IrMnCsH$_6$ (space group No. 156) was studied in r2SCAN, where its heat of formation equals -0.26 eV/atom.

SnMn$_{22}$B$_6$ (space group No. 225) was studied in r2SCAN, where its density equals 7.02 g cm⁻³, its energy relative to competing phases equals 64 meV atom⁻¹, its cohesive energy of the solid equals 3.98 eV/atom and its Fermi-level density of states equals 0.48 per eV per atom.

Within r2SCAN+rVV10, NbAsS$_5$ (space group No. 160) is found to have a density of 3.81 g cm⁻³, an energy relative to competing phases of 269 meV atom⁻¹, a cohesive energy of the solid of 3.95 eV/atom and a Fermi-level density of states of 0.64 per eV per atom.

GaTiAsO6 (space group P21/c) was studied in r2SCAN+rVV10, where its calculated smallest direct gap equals 1.74 eV.

Within r2SCAN, the (111) facet of AlGaPd (space group No. 216) is found to have an E$_{surf}$ of 1.11 J/m^2.

Within r2SCAN+rVV10, VMg$_3$N$_2$Se$_2$ (space group No. 4) is found to have a heat of formation of -1.22 eV/atom.

CrTb$_6$SbTe (space group No. 174) (double counting: fixed, bands: r2scan, kelvin: 600) was studied in r2SCAN+DMFT at 600 K with a fixed double counting, paramagnetic (remark: 4f levels left out; 4f moments left out), where its energy gap from paramagnetic DMFT equals 0.0 eV, its m*/m$_{band}$ (DMFT) equals 1.27, its γ$_{DMFT}$ per f.u. equals 24.1 mJ/(mol K²), its long-time μ$_{loc}$ (DMFT) equals 1.28 Bohr magnetons and its instantaneous local moment from dynamical mean-field theory equals 2.62 Bohr magnetons.

Within r2SCAN, RuBiO$_4$ (space group No. 13) is found to have a bulk modulus K of 138 GPa.

Within r2SCAN, WSnSr$_2$O$_6$ (space group No. 2) is found to have a density of 6.17 g cm⁻³, an energy relative to competing phases of 96 meV atom⁻¹ and a cohesive energy of the solid of 5.77 eV/atom.

Within r2SCAN, Ga$_2$CdO$_2$ (space group No. 36) is found to have a density of 4.79 g cm⁻³, an energy relative to competing phases of 181 meV atom⁻¹ and a cohesive energy of the solid of 3.72 eV/atom.

IrCo$_3$Mn$_2$ (space group No. 156) was studied in r2SCAN, where its maximum local magnetic moment equals 3.55 Bohr magnetons, its net magnetization equals 2.12 T, its absolute DOS spin polarization at E$_F$ equals 30 % and its energy of the lowest non-ferromagnetic order relative to the ferromagnetic state equals 20 meV per magnetic atom.

WOSe (space group No. 62) was studied in r2SCAN+rVV10, where its cell volume per atom equals 16.3 Å^3/atom.

Within r2SCAN, Co$_3$Mg$_3$Sc$_2$ (space group No. 164) is found to have a heat of formation of -0.13 eV/atom.

Rh$_2$MgCaO$_5$ (space group No. 12) was studied in r2SCAN, where its calculated band gap equals 1.48 eV.

FeCoNiCuSr$_2$N$_4$ (space group No. 2) was studied in r2SCAN, where its cell volume per atom equals 15.6 Å^3/atom.

Within r2SCAN, HfTi2N4 (space group P4122) is found to have a density of 6.73 g cm⁻³, an energy relative to competing phases of 127 meV atom⁻¹ and a cohesive energy of the solid of 6.62 eV/atom.

Sr2LaScO5 (space group P21/c) was studied in r2SCAN, where its cell volume per atom equals 15.5 Å^3/atom.

Within r2SCAN, ordered NiGa$_{0.5}$Al$_{1.5}$O$_4$ (space group No. 91) is found to have a net spin moment of 0.00 Bohr magnetons per atom.

The (101) facet of Ga$_2$InMnTi$_4$ (space group No. 123) was studied in r2SCAN, where its E$_{surf}$ equals 1.65 J/m^2.

NbSnSrN$_3$ (space group No. 107) was studied in r2SCAN, where its cell volume per atom equals 19.7 Å^3/atom.

Within r2SCAN+rVV10, Bi$_7$CoSc (space group No. 160) is found to have a density of 9.83 g cm⁻³, an energy relative to competing phases of 178 meV atom⁻¹, a cohesive energy of the solid of 3.02 eV/atom and a Fermi-level density of states of 0.46 per eV per atom.

SnTa (space group No. 164) was studied in r2SCAN, where its heat of formation equals 0.03 eV/atom.

NiBi$_2$SiS$_6$ (space group No. 2) was studied in r2SCAN+rVV10, where its calculated smallest direct gap equals 0.91 eV.

GaAuSr$_2$S$_4$ (space group No. 131) (spin polarisation off) was studied in r2SCAN, where its heat of formation equals -1.49 eV/atom.

Within r2SCAN+U, FeRbSiO$_4$ (space group No. 33) is found to have a cell volume per atom of 16.2 Å^3/atom.

Within r2SCAN, BaFeCoAs2 (space group I-4m2) is found to have a heat of formation of -0.64 eV/atom.

Pt$_2$Se (space group No. 11) was studied in r2SCAN+rVV10, where its cell volume per atom equals 19.1 Å^3/atom.

Mn$_6$Ta$_3$Ti$_3$Ge$_5$Si (space group No. 38) (element: Si, hole: whole) was studied in r2SCAN, with a whole hole (remark: may be 1 to 2 eV off in a magnet with no gap), where its first inflection point of the Si K-edge with a full core hole equals 1838.7 eV, its full-core-hole first-peak position in Si 1s XAS equals 1842.8 eV and its energy of the strongest Si K-edge peak (full core hole) equals 1842.8 eV.

Within r2SCAN, V$_8$Sr$_7$O$_{24}$ (space group No. 221) is found to have a heat of formation of -2.97 eV/atom.

Mg$_2$O (space group No. 164) was studied in r2SCAN, where its heat of formation equals -1.95 eV/atom.

Within optB86b-vdW, AsTeSe (space group No. 6) is found to have a cell volume per atom of 29.4 Å^3/atom.

BePd$_2$Mn$_2$ (space group No. 71) was studied in r2SCAN, where its heat of formation equals -0.23 eV/atom.